First-principles data

c-indium(III) oxide, As at the O position, charge +2, spin 1/2, about C1 symmetry, nucleus: In with 5 O at 2.08 to 2.22 Å and 1 As at 2.70 Å, 2.7 Å from the atom with the most spin; PBEsol on HSE06 geometries (remark: this charge is never the stable one); C_Q(¹¹⁵In) 134 MHz; N↑ − N↓ in the atom's Voronoi cell 0.028 electrons